{"formula": "W₃Fe", "sg": "R3̄m", "xc": "DFT-PBEsol", "formation energy [eV per atom]": 0.16}
{"formula": "GaAl₂N₃", "sg": "Imm2", "case": "[001] axis strained uniaxially by -0.75%", "xc": "PBEsol on HSE06 bands + SOC", "electron mobility at 300 K (mean over directions) [cm²/(V s)]": 478.4, "electron mobility at 300 K (along the stress) [cm²/(V s)]": 499.6, "electron mobility at 300 K (across the stress, on average) [cm²/(V s)]": 467.8, "hole mobility at 300 K (mean over directions) [cm²/(V s)]": 38.53, "hole mobility at 300 K (along the stress) [cm²/(V s)]": 32.22, "hole mobility at 300 K (across the stress, on average) [cm²/(V s)]": 41.69}
{"formula": "YNbO₄", "sg": "P2/c", "xc": "TASK", "electron effective mass [electron masses]": 2.13}
{"formula": "CaCu2SiS4", "sg": "I-42m", "xc": "optB88-vdW", "remark": "doubtful: it includes the strain energy of another functional's geometry", "formation energy [eV per atom]": -1.02}
{"formula": "Ba4SSe3", "sg": "P4/mmm", "xc": "DFT-PBEsol", "long-wavelength refractive index (mean over directions)": 2.317}
{"formula": "TaW2MoAs4", "sg": "Amm2", "xc": "OFR2", "volume [Å³ per atom]": 16.3}
{"formula": "CsRbGeF₄Br₂", "sg": "I4̄m2", "xc": "DFT-HSE06", "formation energy [eV per atom]": -2.33}
{"formula": "RhPSe", "sg": "P213", "xc": "HSEsol+SOC", "lowest optical phonon at the zone centre (negative if imaginary) [cm⁻¹]": 151.4}
{"formula": "NdTaSbO", "sg": "P4/nmm", "xc": "DFT-PBEsol", "spin polarisation near the Fermi level [%]": 86.05, "largest spin moment on one atom [μB]": 2.842}
{"formula": "MnZn₃Te₄", "sg": "P4̄2m", "case": "-0.8% isotropic strain within the (110) plane", "xc": "vdW-DF2", "largest spin moment on one atom [μB]": 4.103}
{"formula": "LaCoAl₄Ge₂", "sg": "R3̄m", "xc": "DFT-PBEsol", "elastic constant C33 [GPa]": 156.4, "elastic constant C44 [GPa]": 54.40, "Poisson's ratio (Hill average)": 0.268, "longitudinal speed of sound in a polycrystal [km/s]": 5.639, "transverse speed of sound in a polycrystal [km/s]": 3.172, "elastic Debye temperature [K]": 393.3}
{"formula": "Ga₅AlP₆", "sg": "C222", "xc": "PET-OMat-S (machine-learned potential)", "mean lattice thermal conductivity at 300 K [W/(m K)]": 47.17, "mean lattice thermal conductivity at 300 K with a single isotope of each element [W/(m K)]": 48.75}